{"compound": "In2Ga2AlP5", "space_group": "Cm", "system": "-1% biaxial strain in the (010) plane", "method": "PET-OMat-S (machine-learned potential)", "energy relative to the unstrained cell [meV/atom]": 2.059, "mean in-plane stress, positive in tension [GPa]": -1.475}
{"compound": "rutile SnO2", "system": "(001) biaxial strain, ε∥ = +3%, ε⊥ = 0", "method": "MACE-MPA-0 (machine-learned potential)", "energy relative to the unstrained cell [meV/atom]": 22.74, "mean in-plane stress, positive in tension [GPa]": 8.879}
{"compound": "CdHgTe2", "space_group": "P3m1", "system": "-2% biaxial strain in the (0001) plane", "method": "Stillinger-Weber (force field)", "energy relative to the unstrained cell [meV/atom]": 6.457, "mean in-plane stress, positive in tension [GPa]": -1.566}
{"compound": "C5Si", "space_group": "P3m1", "system": "-0.75% biaxial strain in the (0001) plane", "method": "Tersoff (force field)", "remark": "doubtful: it relaxed to a cell whose proportions differ from the given one's by over 8%", "energy relative to the unstrained cell [meV/atom]": 14.54, "mean in-plane stress, positive in tension [GPa]": -33.97}